MS-PBEl predicts that a neutral Al vacancy in Hf2TaAlC3 (space group R3m) (28-atom cell) has an average DOS within approximately ±0.4 eV of the Fermi level of 0.327 states/eV per atom.